compound	symmetry	case	method	remark	highest phonon wavenumber at q = 0 (without LO–TO splitting) [cm-1]
V2MoTe6	C2/m	uniaxial [010] strain of -2.25%	r2SCAN+D3(BJ)	without LO-TO splitting	326
Zr8In	I4/mmm	-	r²SCAN	without LO-TO splitting	181
NiZnGaAl	F-43m	-	PBEsol	without LO-TO splitting	253
Y2InSi	Amm2	-	PBEsol	without LO-TO splitting	277
thallium(I) selenide (Tl2Se)	P-3m1	-	SevenNet-0 (machine-learned potential)	doubtful: it relaxed to a cell whose proportions differ from the given one's by over 8%; without LO-TO splitting	119
Ni3Sn2Pb	R32	-	PBEsol	without LO-TO splitting	256
CaMg5P4	P-3m1	-	PET-OMAD-S (machine-learned potential)	without LO-TO splitting	335
Ba4Pb2BiAsSb2	Pm	-	PET-MAD-S 1.6 (machine-learned potential)	without LO-TO splitting	170
YPd	Cmcm	-	WC	without LO-TO splitting	175
ordered Al0.5Sc0.5N	C2/m	+3% biaxial strain in (100), no Poisson relaxation	r²SCAN	without LO-TO splitting	732
MoRu2Si	P4/mmm	-	PBEsol	without LO-TO splitting	356
Cs3BrI2	P-3m1	-	r²SCAN	without LO-TO splitting	84
PtSi4C4Sn	P3m1	+1% biaxial strain in the (11-20) plane	r²SCAN	without LO-TO splitting	893
Rb2NaInBr4	P2/m	-	MACE-MPA-0 (machine-learned potential)	without LO-TO splitting	111
Mo2RuIr5Al4	I4/mmm	uniaxial [100] strain of -0.8%	r²SCAN	without LO-TO splitting	394
In2Al2PBi3	P3m1	-	PBEsol	without LO-TO splitting	393